formula & system & method & remark & Arrhenius activation energy of the gaseous product's desorption step, 250 °C [eV] & log10 of the rate coefficient for desorption of the gaseous product in s⁻¹ at 250 °C \\
\hline
amorphous SiO₂ with 4.1 OH per 100 Å² of surface & reaction O-H* + GaCl3 → O-GaCl2* + HCl, 1.45 nm² supercell, gas pressure 10 Pa & transition-state theory on HSE06-D3(BJ)//r2SCAN+rVV10 & not checked against measurements; one patch of a glass that a learned potential made; the reference surface relaxed to a lower form; the slab has a lower form & 0.27 & 12.9 \\